Computed values

## cubic perovskite AgZnF3
DFT-r2SCAN results
energy above hull: 33 meV/atom
cohesive energy: 3.39 eV/atom
density: 6.04 g/cm³

## ordered Au3In0.5Al0.5 in C2/m, no. 12
DFT-r2SCAN results
states at Fermi level with spin-orbit coupling: 0.32 per eV per atom

## La3CSb in Cmcm, no. 63
r2SCAN+rVV10 results
mean Bader basin volume (La): 26.0 Å³
mean Bader basin volume (C): 20.5 Å³
mean Bader basin volume (Sb): 40.7 Å³

## La4N2Te2Se in C2/m, no. 12
r2SCAN+rVV10 results
distance to the next valence band: 0.23 eV

## BaBi(CO3)2 in C2/c
DFT-r2SCAN results
nearest neighbours (C–O): 1.26 Å
nearest neighbours (Bi–O): 2.32 Å
nearest neighbours (Ba–O): 2.67 Å

## Sr3CaLa2Te6 in C2/m, no. 12
r2SCAN+rVV10 results
calculated band gap: 0.00 eV

## Rb2LiAmBr6 in Fm-3m, no. 225
r2SCAN+rVV10 results
electron density of states mass: 2.6 m_e
effective density of conduction states at 300 K: 1.1e+20 per cm³
distance to the next conduction band of its spin: 3.47 eV
distance to the conduction bottom of the other spin: 2.66 eV
hole mass: 3.2 m_e
hole density of states mass: 5.3 m_e

## NaHgReO4 in Cmcm, no. 63
r2SCAN+rVV10 shifted to the HSE06 gap results
refractive index at 589 nm (along a): 2.02
refractive index at 589 nm (along b): 2.09
refractive index at 589 nm (along c): 2.03